C15H14N2OS2 (P-1) / r2SCAN+rVV10 / average volume of carbon atoms by Bader partitioning: 10.5 Å^3 / average volume of hydrogen atoms by Bader partitioning: 5.9 Å^3 / average volume of oxygen atoms by Bader partitioning: 17.4 Å^3 / average volume of nitrogen atoms by Bader partitioning: 13.0 Å^3 / average volume of sulfur atoms by Bader partitioning: 28.6 Å^3
YNiP (P-6m2) / DFT-r2SCAN / average volume of yttrium atoms by Bader partitioning: 14.4 Å^3 / average volume of nickel atoms by Bader partitioning: 15.3 Å^3 / average volume of phosphorus atoms by Bader partitioning: 20.8 Å^3
In₃Ta₄Y₂C₃ (C2/c, monoclinic) / DFT-r2SCAN / average volume of yttrium atoms by Bader partitioning: 15.2 Å^3 / average volume of tantalum atoms by Bader partitioning: 15.3 Å^3 / average volume of indium atoms by Bader partitioning: 25.5 Å^3 / average volume of carbon atoms by Bader partitioning: 13.2 Å^3
ordered NbTe₁.₅Se₀.₅ (P6̄m2, hexagonal) / r2SCAN+rVV10 / average volume of niobium atoms by Bader partitioning: 15.5 Å^3 / average volume of tellurium atoms by Bader partitioning: 32.8 Å^3 / average volume of selenium atoms by Bader partitioning: 28.9 Å^3
CrScTeO₆ (P3̄1c, trigonal) / r2SCAN+U / average volume of scandium atoms by Bader partitioning: 8.7 Å^3 / average volume of chromium atoms by Bader partitioning: 7.6 Å^3 / average volume of tellurium atoms by Bader partitioning: 8.3 Å^3 / average volume of oxygen atoms by Bader partitioning: 12.7 Å^3
Zn₂PdMg₂ (C2/c, monoclinic) / DFT-r2SCAN / average volume of magnesium atoms by Bader partitioning: 6.3 Å^3 / average volume of palladium atoms by Bader partitioning: 28.4 Å^3 / average volume of zinc atoms by Bader partitioning: 20.8 Å^3
In₂S₃ (indium sulphide) (P2₁/m, monoclinic) / DFT-r2SCAN / average volume of indium atoms by Bader partitioning: 17.5 Å^3 / average volume of sulfur atoms by Bader partitioning: 30.7 Å^3
Y₈CAs₃Te₄ (R3̄m, rhombohedral) / r2SCAN+rVV10 / average volume of yttrium atoms by Bader partitioning: 16.0 Å^3 / average volume of carbon atoms by Bader partitioning: 24.3 Å^3 / average volume of arsenic atoms by Bader partitioning: 33.1 Å^3 / average volume of tellurium atoms by Bader partitioning: 39.3 Å^3
ordered Ba₀.₂₅Ca₀.₇₅Au (P4/mmm, tetragonal) / DFT-r2SCAN / average volume of barium atoms by Bader partitioning: 25.6 Å^3 / average volume of calcium atoms by Bader partitioning: 14.4 Å^3 / average volume of gold atoms by Bader partitioning: 34.1 Å^3
AuPd₆Ti (P4/mmm, tetragonal) / DFT-r2SCAN / average volume of titanium atoms by Bader partitioning: 9.6 Å^3 / average volume of palladium atoms by Bader partitioning: 15.7 Å^3 / average volume of gold atoms by Bader partitioning: 17.3 Å^3
C₁₁H₁₈N₂O₃S₂ (P1̄, triclinic) / r2SCAN+rVV10 / average volume of carbon atoms by Bader partitioning: 7.8 Å^3 / average volume of hydrogen atoms by Bader partitioning: 6.2 Å^3 / average volume of oxygen atoms by Bader partitioning: 16.4 Å^3 / average volume of nitrogen atoms by Bader partitioning: 12.1 Å^3 / average volume of sulfur atoms by Bader partitioning: 27.1 Å^3
Sc6PTe5 (C2/m) / DFT-r2SCAN / average volume of scandium atoms by Bader partitioning: 12.3 Å^3 / average volume of phosphorus atoms by Bader partitioning: 29.8 Å^3 / average volume of tellurium atoms by Bader partitioning: 38.2 Å^3
InBi₂TlO₆ (R3, rhombohedral) / DFT-r2SCAN / average volume of thallium atoms by Bader partitioning: 16.4 Å^3 / average volume of bismuth atoms by Bader partitioning: 19.4 Å^3 / average volume of indium atoms by Bader partitioning: 12.4 Å^3 / average volume of oxygen atoms by Bader partitioning: 13.8 Å^3
AcNaRb₂Cl₆ (P2₁/c, monoclinic) / r2SCAN+rVV10 / average volume of rubidium atoms by Bader partitioning: 28.7 Å^3 / average volume of sodium atoms by Bader partitioning: 9.1 Å^3 / average volume of actinium atoms by Bader partitioning: 24.1 Å^3 / average volume of chlorine atoms by Bader partitioning: 37.3 Å^3
YCu2Al4 (Pnma) / DFT-r2SCAN / average volume of yttrium atoms by Bader partitioning: 15.3 Å^3 / average volume of copper atoms by Bader partitioning: 24.8 Å^3 / average volume of aluminum atoms by Bader partitioning: 12.3 Å^3
CeLiCsSe₃ (P2₁/m, monoclinic) / r2SCAN+rVV10 / average volume of cesium atoms by Bader partitioning: 38.8 Å^3 / average volume of lithium atoms by Bader partitioning: 3.6 Å^3 / average volume of cerium atoms by Bader partitioning: 19.7 Å^3 / average volume of selenium atoms by Bader partitioning: 40.5 Å^3